First-principles data

crystal & symmetry & functional & unit cell dimension a [Å] & b-axis length [Å] & c [Å] & volumetric mass density [g/cm³] & average nearest-neighbour interatomic distance [Å] & avg. interlayer spacing [Å] \\
\hline
Sb4S3Se3 & Pmn2_1 & r2SCAN+D3(BJ) & 3.909 & 11.73 & 11.38 & 5.219 & 2.561 & 5.868 \\